First-principles data

Zr3Ta2N4(10-17) surface (P63/mmc)
functional: DFT (r2SCAN)
surface energy: 2.3 J/m2

LaReBeB3(010) surface (Cmmm)
functional: DFT (r2SCAN)
surface energy: 2.1 J/m2

BiIn3Te4(001) surface (I4/mmm)
functional: r2SCAN+rVV10
surface energy: 0.4 J/m2

PtTlPb(110) surface (F-43m)
functional: r2SCAN+rVV10
surface energy: 0.8 J/m2

Ca7Sc2O10 (Cmcm), (001) surface
functional: DFT (r2SCAN)
surface energy: 1.0 J/m2

Er3ZnN(001) surface (Pnma)
functional: DFT (r2SCAN)
surface energy: 1.5 J/m2

Ni2AlO4 (Fd-3m), (310) surface
functional: DFT (r2SCAN)
surface energy: 1.5 J/m2

Mn4SiSe8(100) surface (F-43m)
functional: DFT (r2SCAN)
surface energy: 0.1 J/m2

Y5Sn3(10-12) surface (P63/mcm)
functional: DFT (r2SCAN)
surface energy: 1.1 J/m2

Ti2W2B4C3(0001) surface (R-3m)
functional: DFT (r2SCAN)
surface energy: 3.8 J/m2

palmierite-type Ba3(PO4)2(0001) surface
functional: DFT (r2SCAN)
surface energy: 0.4 J/m2

Ac3AsSe3(01-12) surface (R3c)
functional: DFT (r2SCAN)
surface energy: 0.8 J/m2